Task: estimate the PBEsol+DMFT at 600 K with a fixed double counting result for Mn3Pd12Cd (P4/mmm, tetragonal).
Answer: minimum of the magnetic-ion character at the VBM and at the CBM (DMFT, 0 if gapless or if the gap is set by a wide band) 0.00 %

Task: estimate the PBEsol+DMFT at 600 K with a fixed double counting result for Hf6Fe16Si7 (Fm-3m, cubic).
Answer: minimum of the magnetic-ion character at the VBM and at the CBM (DMFT, 0 if gapless or if the gap is set by a wide band) 0.00 %

Task: estimate the PBEsol+DMFT at 600 K with a fixed double counting result for Fe4Pt (R-3m, rhombohedral) (double counting: fixed, bands: pbesol, kelvin: 600).
Answer: minimum of the magnetic-ion character at the VBM and at the CBM (DMFT, 0 if gapless or if the gap is set by a wide band) 0.00 % and DMFT lasting moment m averaged over the Fe sites 2.30 Bohr magnetons

Task: estimate the r²SCAN+DMFT at 600 K with a fixed double counting result for Co2MnSn (Fm-3m).
Answer: minimum of the magnetic-ion character at the VBM and at the CBM (DMFT, 0 if gapless or if the gap is set by a wide band) 0.00 % and DMFT lasting moment m averaged over the Mn sites 3.53 Bohr magnetons